Mg4YCu2 intermetallic [#166] by SevenNet-0 (machine-learned potential) (remark: doubtful: it relaxed to a cell whose proportions differ from the given one's by over 8%) -> G_Hill 16.62 GPa, E_VRH 45.38 GPa, C11 84.10 GPa, C12 47.07 GPa, C13 41.04 GPa, C33 80.10 GPa
Co3Ni intermetallic [#166] by r2SCAN meta-GGA -> atomic volume 10.7 A^3/atom
β-ZrSi, (100) surface, film 9.3 angstroms in thickness by HISS (remark: doubtful: it includes the strain energy of another functional's geometry) -> surface energy σ 2.62 J/m2
calcium indium oxide (Ca6InO8) [#225], neutral calcium self-interstitial, relative to the pure elements, supercell of 30 atoms by r2SCAN+SOC (remark: doubtful: it includes the strain energy of another functional's geometry) -> ΔE_f -8.73 eV
NbPtPd4 intermetallic [#65] by optB88-vdW -> average DOS within approximately ±0.4 eV of the Fermi level 0.735 states/eV per atom
SrMgAu intermetallic [#62] by DFT-LDA (remark: doubtful: it includes the strain energy of another functional's geometry) -> E_f -0.63 eV/atom
Pd2AuAg2In2 [C2/m], neutral B interstitial, 28-atom cell by vdW-DF3-opt1 -> average DOS within approximately ±0.4 eV of the Fermi level 0.303 states/eV per atom
scandium titanium platinum nitride (ScTi2PtN) [#140], (100) surface, film 5.7 angstroms in thickness by GAM (remark: doubtful: it includes the strain energy of another functional's geometry) -> surface energy σ 1.96 J/m2
Ti2NbSi2C5 [#156], nitrogen-for-carbon substitution (next to 3 Si and 1 Ti), on 1 of 15 sublattice sites by r2SCAN+rVV10 -> substitution energy -1.29 eV
Fe3Ga2 intermetallic [#166], (10-11) surface, film 4.2 angstroms in thickness by PBEsol+SOC -> magnetic moment 1.45 Bohr magnetons per atom
BiLa2SbO8 [#82] by mBEEF (remark: doubtful: it includes the strain energy of another functional's geometry) -> E_f -2.40 eV/atom
ZrTiSn intermetallic [#139], (100) surface, film 4.0 angstroms in thickness by DFT (PBEsol) -> electron work function 3.85 eV
FrMnBr3 [P63/mmc], (10-10) surface, 19.8 Å film by HSE12s (remark: not the ground state) -> calculated band gap 4.58 eV
zirconium vanadium selenide (ZrVSe4) [#10] by MS-PBEl -> average DOS within approximately ±0.4 eV of the Fermi level 0.386 states/eV per atom, spin polarization P close to the Fermi level 66.03 %, largest atomic spin magnetic moment 1.449 Bohr magnetons
Ni7Au2 intermetallic [#162], platinum-for-nickel substitution (next to 6 Au and 6 Ni), on 1 of 21 sublattice sites by OFR2 (remark: doubtful) -> total spin moment m_s of the cell 12.5 Bohr magnetons
InCaB2O6 [#148] by HISS -> average DOS within approximately ±0.4 eV of the Fermi level 0.330 states/eV per atom
LaPtPdIn intermetallic [#160], silver-for-indium substitution, on 1 of 8 sublattice sites by r2SCAN+SOC -> average DOS within approximately ±0.4 eV of the Fermi level 0.456 states/eV per atom
BaRhIrSn2 [P4/nmm] by DFT (PBEsol) -> lowest optical-branch frequency at the BZ center (negative for an imaginary mode) 48.40 cm^-1
VNiGa2 intermetallic [#123], (110) surface, film 7.7 angstroms in thickness by DFT (PBEsol) -> average DOS within approximately ±0.2 eV of the Fermi level 0.700 states/eV per atom
CuBC4N4 [#215], antimony-for-copper substitution, on 1 of 4 sublattice sites by DFT-LDA (remark: doubtful: it includes the strain energy of another functional's geometry) -> substitution energy 3.10 eV
Mn2GeBr6 [#12], sheet, 2 layers thick by r2SCAN+rVV10 -> CBM depth below vacuum 3.78 eV
HgCd2SSe2 [#36], (010) surface, film 11.0 angstroms in thickness by HSE06 hybrid DFT -> calculated E_g (direct) 1.746 eV
Mg2Cd4Se5Te [P1] by r2SCAN+D3(BJ)-ATM -> calculated widest gap in the density of states around E_F 1.379 eV, calculated energy separation between the highest filled and lowest empty states 1.379 eV
Fe3Ga intermetallic, (10-10) film, ~13 Å thick, outermost Fe replaced by Ni by DFT (PBEsol) -> calculated band gap 0.00 eV
Ga2Se2Te [#109] by PET-MAD-S 1.6 (machine-learned potential) -> G_Hill 18.72 GPa, E_VRH 45.16 GPa, C11 59.31 GPa, C12 13.49 GPa, C13 11.33 GPa, C33 42.99 GPa
titanium indium selenide (Ti3In2Se6) [#12], (010) surface, film 16.0 angstroms in thickness by GAM (remark: doubtful: it includes the strain energy of another functional's geometry) -> surface energy σ 0.17 J/m2
AsTe2 [#164] by PBEsol+D3(BJ) -> average DOS within approximately ±0.2 eV of the Fermi level 0.670 states/eV per atom
K2GeF6 [#164], neutral potassium monovacancy, 27-site supercell by DFT (PBEsol) -> mean outward NN displacement Δr around the defect 0.048 Å, max. displacement of host atoms 0.195 Å
Ti2Pt intermetallic, (100) film, ~8 Å thick, outermost Pt replaced by Ag by r2SCAN meta-GGA -> calculated band gap 0.00 eV
ordered W0.375Mo0.625 [#229] by r2SCAN+rVV10 -> average DOS within approximately ±0.4 eV of the Fermi level 0.529 states/eV per atom
manganese nickel sulfide (MnNi2S6) [#12], sheet, 1L nanosheet by r2SCAN+rVV10 -> largest atomic spin magnetic moment 3.033 Bohr magnetons
LaAg5 [F-43m], neutral N interstitial, 24-atom cell by r2SCAN meta-GGA -> average DOS within approximately ±0.4 eV of the Fermi level 0.435 states/eV per atom